Calculated properties

Crystal	Symmetry	Method	Formation energy from the elements [eV atom⁻¹]
ZnWSe4	Pnc2	DFT (PBEsol)	-0.19
BaAgBi	P-6m2	DFT (r2SCAN)	-0.76
Hf3RhAu2Al3	P-62m	DFT (PBEsol)	-0.74
LaYNi4Sn2	P-6m2	DFT (r2SCAN)	-0.48